Simulation summary

## vapor-phase SiF<sub>2</sub> insertion into a bond of Zn(CH<sub>3</sub>)<sub>2</sub> producing Zn(SiF<sub>2</sub>CH<sub>3</sub>)(CH<sub>3</sub>)
r2SCAN-D4//ωB97X-D3(BJ) results
enthalpy of reaction at 298 K: -183.5 kJ mol⁻¹

## the gas-phase reaction Al(NEtMe)3 + H2O → Al(NEtMe)2(OH) + HNEtMe
ωB97M-V//PBE0-D3(BJ) results
remark: not checked against measurements
reaction enthalpy at 298 K: -53.6 kJ mol⁻¹
Δ<sub>r</sub>G (298 K, 1 bar): -65 kJ mol⁻¹
Δ<sub>r</sub>G (500 K, 1 bar): -74 kJ mol⁻¹
Δ<sub>r</sub>G (700 K, 1 bar): -84 kJ mol⁻¹

## gas-phase reaction Al(MeCp)Cl2 → Al(MeCp)Cl + Cl
RPBE//PBE0-D3(BJ) results
remark: not checked against measurements
reaction enthalpy at 298 K: 424.8 kJ mol⁻¹

## homogeneous gas-phase protolytic reaction between MoO<sub>2</sub>Br<sub>2</sub> and N<sub>2</sub>H<sub>4</sub> producing MoO<sub>2</sub>(NH<sub>2</sub>NH)Br and HBr
ωB97M-V//ωB97X-D3(BJ) results
remark: this method missed its lab check on transition metals' reaction enthalpies
enthalpy of reaction at 298 K: 14.0 kJ mol⁻¹
reaction free energy ΔG at 100 °C and 1 bar: 19.1 kJ mol⁻¹
reaction free energy ΔG at 200 °C and 1 bar: 20.3 kJ mol⁻¹
reaction free energy ΔG at 300 °C and 1 bar: 21.2 kJ mol⁻¹
reaction free energy ΔG at 400 °C and 1 bar: 21.9 kJ mol⁻¹